Calculated properties

We ran transition-state theory on PBEsol on a single Au atom adsorbed on Ir(110) (remark: the same calculation in r2SCAN+rVV10 missed its lab check on barriers) and found that its adatom hop rate per path along the easy diffusion direction at 25 °C is 130 s⁻¹, its adatom hop rate per path along the easy diffusion direction at 100 °C is 14000 s⁻¹, its adatom hop rate per path along the easy diffusion direction at 250 °C is 3e+06 s⁻¹ and its adatom hop rate per path along the easy diffusion direction at 400 °C is 5.8e+07 s⁻¹.
We ran transition-state theory on PBEsol with r2SCAN+rVV10's prefactor on a single W adatom on Cu(100) with Zn in a quarter of its top layer (remark: not checked against measurements; the adatom is metastable, as it's lower once it enters or rearranges the surface; functionals disagree on its spin; the added element's arrangement is assumed) and found that its adatom hop rate per path along the easy diffusion direction at 25 °C is 0.00019 s⁻¹, its adatom hop rate per path along the easy diffusion direction at 100 °C is 0.32 s⁻¹, its adatom hop rate per path along the easy diffusion direction at 250 °C is 1600 s⁻¹ and its adatom hop rate per path along the easy diffusion direction at 400 °C is 180000 s⁻¹.